First-principles data

## Al4Se4TeS (Pmm2), (100) plane strained biaxially by +3%
DFT-PBEsol results
calculated energy band gap: 2.17 eV

## KBaP (F-43m), (110) plane strained biaxially by +1.2%
DFT-HSE06 results
calculated energy band gap: 1.73 eV